Calculations on LiLaZrTiO₆ [P2/m] with GGA-PBE yield a mean distance from the Li site to its 8 nearest neighbours of 2.684 Å.
With GGA-PBEsol, we obtain for LiAuH2O2 [Pm] a mean distance from the Li site to its 8 nearest neighbours of 2.333 Å.